Calculated properties

compound, system, method, remark, result
free-standing (100) film of 6 cation layers cut from body-centred tetragonal (P42/mnm) GaN, "indexing cell 5.5 × 5.5 × 3.2 Å, surface cell 2×1, H₂O coverage per face: 2 per 35 Å²", LDA on r²SCAN+rVV10 geometries, not checked against measurements, ΔE vs. bulk WZ (P63mc) + free H₂O at 0 K 17.2 meV per cation; energy of the crystal that it was cut from relative to the bulk wurtzite (P63mc) phase 124.9 meV per cation
"wurtzite ZnO (101̄0) slab model (space group P63mc, 6 cation layers, no substrate)", 3 adsorbed H₂O per face in a 2×1 cell (34 Å²), PBEsol on r²SCAN+rVV10 geometries, not checked against measurements, ΔE vs. bulk WZ (P63mc) + free H₂O at 0 K -112.6 meV per cation